DFT results

Q: What does r²SCAN give for an interstitial B atom (Bᵢ) in Ir (space group Fm3̄m) (most stable site, B next to 6 Ir, B taken from α-rhombohedral B) (remark: this method missed its lab check on heats of solution)?
A: The solution energy E_sol excluding zero-point energy is 0.94 eV.

Task: estimate the r2SCAN+rVV10 result for the reaction Mo(PhEt)2 → C16H19Mo* + H* (by C-H scission; Mo(PhEt)2 = bis(ethylbenzene)molybdenum) at a full inhibitor layer of 3-hexyne (bound by hexyne → C6H9* + ½ H2; 3.3 per nm²) on Mo(110) (clean surface) (1.54 nm² cell) (remark: not checked against measurements).
Answer: E_TS − E_IS, with the adsorbed state as initial state (IS) 2.17 eV

Q: What does ωB97X-D3(BJ) give for gaseous PbH⁻ (triplet, anion of: lead monohydride)?
A: The zero-point vibrational energy is 0.090 eV and the ω_e is 1444 cm⁻¹.

Task: estimate the r²SCAN result for an O atom (bonded to 4 In; 3.07 Å from the defect) at interstitial H (charge +1; as a hydroxyl; nearest metals In at 2.5 Å, Zn at 2.6 Å, In at 2.8 Å, In at 2.8 Å and Zn at 2.8 Å) in a-InGaZnO (In:Ga:Zn = 3:1:1) (remark: such values missed their lab check; a learned potential made the glass; includes a lasting rearrangement of the glass).
Answer: oxygen-17 quadrupolar coupling C_Q 3.49 MHz and EFG tensor asymmetry 0.07

Task: estimate the r²SCAN result for an interstitial O atom (Oᵢ) in zinc-blende SiGe (space group F4̄3m) (an ordered alloy, charge 0, Cs symmetry).
Answer: defect bond length d_O-Si from a single-k-point calculation in the 64-site supercell 1.607 Å and net spin magnetic moment 0 μ_B

Task: estimate the r2SCAN-D4//ωB97X-D3(BJ) result for gaseous GeF(dmamp) (name: (1-dimethylamino-2-methyl-2-propoxo)fluorogermanium) (remark: not checked against measurements; the ion is at best metastable).
Answer: vertical photodetachment energy of the anion in its rearranged form 0.96 eV

Q: What does LAK on r2SCAN geometries give for a Zn atom (bonded to 4 O at 1.89 to 2.01 Å) in amorphous Ga-Zn oxide (Ga:Zn = 1:5) (defect-free, quenched sample 1) (remark: such values missed their lab check; a learned potential made the glass)?
A: The QCC C_Q for Zn-67 is -16.4 MHz.

Q: What does PBE0-D3(BJ)//ωB97X-D3(BJ) give for the gas-phase dissociative electron attachment e⁻ + ZnCl(OiPr) → ZnCl⁻ + OiPr (remark: not checked against measurements)?
A: The 0 K thermochemical limit for the reaction is 1.35 eV.